DFT results

the isolated neutral Ar–W diatomic system (lowest state identified, spin-unrestricted SCF) was studied in scalar-relativistic CCSD(T) (remark: unlike r2SCAN's), where its net number of unpaired spins at a separation of 1.2 Å equals 0.00 and its net number of unpaired spins at a separation of 2.2 Å equals 4.

single Sr atom on freestanding pristine monolayer TaS<sub>2</sub> in the 1H phase (at its adsorption site) was studied in rev-vdW-DF2, where its Q<sub>B</sub>(Sr) equals 1.51 e, its atomic moment of strontium by Hirshfeld analysis equals 0.00 μB, its total magnetization equals 0 μB and its distance of closest approach between Sr and S atoms equals 2.72 Å.

An O atom (bonded to 1 In and 2 Ga; 2.96 Å from the defect) at interstitial H (charge -1; as H on metal; nearest metals In at 1.8 Å, Ga at 2.7 Å, In at 2.8 Å, Ga at 2.9 Å and Ga at 3.1 Å) in amorphous indium gallium oxide with an atomic In:Ga ratio of 1:1 was studied in HSE06 on r²SCAN geometries (remark: such values missed their lab check; a learned potential made the glass; usually not the lowest form at this charge), where its C_Q (e²qQ/h) of ¹⁷O equals 4.88 MHz.

an individual O<sub>2</sub> molecule on an unsupported, one-atom-thick h-BN membrane perforated by removing one six-atom ring, with each of the 6 rim atoms bonded to one hydrogen atom (at the equilibrium physisorption geometry) was studied in r²SCAN+rVV10 (remark: the molecule can also react with the sheet), where its theoretical Γ-point energy gap E<sub>g</sub> in a supercell with 72 sheet atoms equals 1.78 eV.

Within PBEsol + Boltzmann transport with a constant mean free path, cubic Mg<sub>3</sub>TiNi<sub>2</sub> [No. 227] (structure optimized with r2SCAN) (remark: the same calculation in r2SCAN missed its lab check) is found to have a Hall carrier density at 295 K from the absolute value of the average Hall coefficient of 2.44 ×10²² cm⁻³ and a Hall-effect mobility at 295 K per nm of carrier mean free path of 1.12 cm²/Vs.

the product-complex minimum on the gas-phase potential energy surface for Al(CH<sub>3</sub>)<sub>3</sub> + SiH(NH<sub>2</sub>)<sub>3</sub> → AlH(CH<sub>3</sub>)<sub>2</sub> + Si(CH<sub>3</sub>)(NH<sub>2</sub>)<sub>3</sub> (singlet; second reactant: a molecular model of a hydride on nitride; surface modeled: silicon nitride) was studied in ωB97M-V//ωB97X-D3(BJ) (remark: not checked against measurements), where its enthalpy minus the summed enthalpies of the isolated reactants, all at 298 K equals -117.3 kJ/mol.

An O atom (bonded to 4 In at 2.15 to 2.34 Å) in amorphous-phase In<sub>2</sub>O<sub>3</sub> (defect-free quenched configuration #2) was studied in LAK on r²SCAN geometries (remark: such values missed their lab check; a learned potential made the glass), where its C_Q (e²qQ/h) of ¹⁷O equals 2.55 MHz.

The band of the Si-O stretch of O bonded to Hf and Si (mixed with the antisymmetric Hf-O stretch of O bonded to Hf and Si; the 2nd highest in wavenumber of 3 such; one mode per cell) at the reacting site after the step O-H* + (O)2HfCl2* → (O)3HfCl* + HCl (earlier: HfCl4 binds at O-H and loses Cl as HCl, then the grafted group loses Cl as HCl to another O-H) on a-SiO<sub>2</sub> surface at a coverage of 4.1 OH/nm² (cell area 1.5 nm²) was studied in rev-vdW-DF2 (remark: not checked against measurements; one small patch, and a learned potential made the glass; the product may have lower forms), where its infrared intensity I<sub>⊥</sub> (per cell, field perpendicular to the surface plane) equals 5.5 km/mol.

An In atom (bonded to 5 O; 3.89 Å from the defect) at an O vacancy (charge 0; the missing O was bonded to 2 In and 1 Ga; nearest metals Ga at 1.6 Å, In at 1.9 Å, In at 2.6 Å, In at 3.5 Å and In at 3.7 Å) in amorphous oxide with a metal composition of In:Ga:Zn = 3:1:1 was studied in r2SCAN (remark: such values missed their lab check, which had only other elements; a learned potential made the glass; it may ionize in a larger cell), where its C_Q (e²qQ/h) of ¹¹⁵In equals 136 MHz and its η<sub>Q</sub> equals 0.71.

Within RPBE//rev-vdW-DF2, the splitting of surface-bound AlH into adsorbed aluminum and hydrogen atoms on Mo(110) (remark: this method puts whole depositions too far uphill) is found to have a ΔE<sub>r</sub> (each adsorbed species calculated separately) of -0.37 eV.

Within r2SCAN, Hf<sub>0.5</sub>Zr<sub>0.5</sub>O<sub>2</sub> (Pca2₁) doped with Ce at 6.25% of the cation sublattice (epitaxially strained to the (001) plane of the polar phase at +2% biaxial strain, in its own lowest-energy orientation, single Hf<sub>15</sub>Zr<sub>15</sub>Ce<sub>2</sub>O<sub>64</sub> SQS) (remark: not checked against measurements) is found to have a film energy relative to the polar orthorhombic phase (Pca2_1) film of -12.2 meV per formula unit.

Within transition-state theory on ωB97M(2)//PBE0-D3(BJ), the gas-phase reaction SbH2(NMe2) → SbH3 + MeN=CH2 (remark: not checked against measurements) is found to have a log10 of the high-pressure-limit unimolecular rate constant k∞ in s⁻¹ at 200 °C of -19.4, a log10 of the high-pressure-limit unimolecular rate constant k∞ in s⁻¹ at 300 °C of -13.7 and a log10 of the high-pressure-limit unimolecular rate constant k∞ in s⁻¹ at 400 °C of -9.7.

Within PBEsol on rescaled r²SCAN geometries, a freestanding (111) thin film (t = 3.01 nm) of cubic RhAl [No. 221] (35 atomic planes, top and bottom surfaces terminated by aluminum) is found to have an electronic density of states at the Fermi energy, N(E<sub>F</sub>) of 0.237 states/(eV atom).

the cleavage of the Ge–Si bond by HF in water for the GeF<sub>3</sub>-SiH<sub>3</sub> cluster model of SiGe (3 additional explicit H₂O, etchant at 1 mol L⁻¹, associative reaction path) was studied in LC-ωPBE-D3(BJ)/SMD//B3LYP-D4 (remark: this method missed its lab check), where its ΔG(separated reactants → reactant complex) at 25 °C equals 18.8 kJ/mol, its G(TS1) − G(separated reactants) for Ge–F bond formation with H transfer at 25 °C equals 20.0 kJ/mol, its ΔG(separated reactants → intermediate adduct) at 25 °C equals 12.6 kJ/mol, its Gibbs energy of the second transition state relative to the separated reactants (Ge-O forms, Ge-Si breaks and H transfer, 25 °C) equals 184.0 kJ/mol and its G<sub>rel</sub> of the product complex (25 °C, reference: infinitely separated reactants) equals -13.2 kJ/mol.

the reaction CH3NC* → CH2NC* + H* on Co(0001) was studied in RPBE//rev-vdW-DF2, where its activation energy (E<sub>a</sub>) relative to the adsorbed reactant state equals 1.45 eV.

Within ωB97M(2)//PBE0-D3(BJ), gaseous HfMe2 is found to have a singlet–triplet gap, E(triplet) − E(singlet) of 42.3 kJ/mol.

Within HSE06-D3(BJ)//r²SCAN+rVV10, the reaction RuO4 → RuO4* (in which the surface's Si-N bond parts) at a full inhibitor layer of trichloro(propyl)silane (bound by Si(nPr)Cl3 + H* → SiC3H7Cl2* + HCl; 2.6 per nm²) on amorphous Si<sub>3</sub>N<sub>4</sub> surface with 4.3 NH<sub>2</sub> nm⁻² and 4.3 NH nm⁻² (1.16 nm² supercell) (remark: not checked against measurements; from a constrained structure, not a true saddle; its edge-sharing tetrahedra may be unusually reactive; its electronic state is in doubt; one patch of a glass that a learned potential made; the slab has a lower form) is found to have a transition-state energy referenced to the reactants at infinite separation of 3.85 eV, an activation barrier relative to the adsorbed state of 4.25 eV and a change in transition-state energy due to the inhibitor (inhibited − uninhibited, most favorable site on each) of 3.30 eV.

The 96 O atoms in underdense amorphous InGaZnO<sub>4</sub> of density 5.53 g/cm³ (defect-free quenched configuration #7) was studied in r2SCAN (remark: not checked against measurements; a learned potential made the glass), where its rms deviation of per-atom initial-state O 1s shifts from their mean equals 0.35 eV, its lowest O 1s core-electron binding energy (CEBE) shift from the site average in the initial-state picture equals -0.74 eV and its largest upward shift of the O 1s core-level binding energy from its site-averaged value (initial-state model) equals 0.65 eV.

Within ωB97M-V//r²SCAN+rVV10, the reaction OH* + nPrCOOH → C4H7O2* + H2O (nPrCOOH = butanoic acid) on amorphous Al<sub>2</sub>O<sub>3</sub> with 7.2×10¹⁴ OH/cm² (1.11 nm² supercell) (remark: r2SCAN+rVV10 missed its lab check on barriers; one patch of a glass that a learned potential made; the slab has a lower form) is found to have an activation barrier relative to the adsorbed state of 0.51 eV and a transition-state energy referenced to the reactants at infinite separation of -0.97 eV.

the gas-phase reaction BMe(NMe2)2 → B(NMe2)2 + Me was studied in a collision-limit estimate on PBE0-D3(BJ) (remark: not checked against measurements), where its common logarithm of an upper bound on the high-pressure-limit rate constant in s⁻¹ at 200 °C equals -26.1, its common logarithm of an upper bound on the high-pressure-limit rate constant in s⁻¹ at 300 °C equals -18.3 and its common logarithm of an upper bound on the high-pressure-limit rate constant in s⁻¹ at 400 °C equals -12.8.

An ordered alloy with Al substituting for 1 of 4 Ga atoms in GaAs [No. 216] (P-43m Ga<sub>3</sub>AlAs<sub>4</sub> cell, zero net charge, [111] tensile loading, transverse and shear stresses relaxed) was studied in r2SCAN, where its shortest Ga–As bond length at peak stress among bonds present in the unstrained crystal equals 2.47 Å, its largest separation of initially neighbouring gallium and arsenic atoms at the highest stress reached equals 2.83 Å, its shortest Al–As bond length at peak stress among bonds present in the unstrained crystal equals 2.48 Å and its largest separation of initially neighbouring aluminum and arsenic atoms at the highest stress reached equals 2.75 Å.

Within PBEsol on rescaled r²SCAN geometries, a freestanding nanowire (growth direction [10-10], diameter 0.95 nm) of hexagonal Os [No. 194] (periodic cell containing 24 atoms) (remark: functionals differ widely on its moments) is found to have an electronic density of states at the Fermi energy, N(E<sub>F</sub>) of 1.59 states/(eV atom).

Within r²SCAN+rVV10 on r²SCAN geometries, the recoil ejection of SiCl3 from the surface of HCl-modified Si(100) (6.8 HCl nm⁻² added to the bare p(2×2) buckled-dimer surface) (COM kick to SiCl<sub>3</sub> along the outward normal, 1 Si-Si bond to slab, group's Si at depth 1.03 Å from topmost atom, A<sub>cell</sub> = 1.18 nm², T = 0 K) (remark: the same calculation in r2SCAN missed its lab check on differences between elements' cohesive energies) is found to have an energy to remove a neutral SiCl<sub>3</sub> fragment to infinity without any relaxation of 3.24 eV.

Within B2GP-PLYP-D3(BJ)//ωB97X-D3(BJ), the gas-phase dissociative ionization e⁻ + Hf(EtCp)(NMe2) → Hf(NMe2)⁺ + EtCp + 2 e⁻ (remark: not checked against measurements) is found to have a thermochemical reaction threshold ΔE(0 K) of 10.04 eV.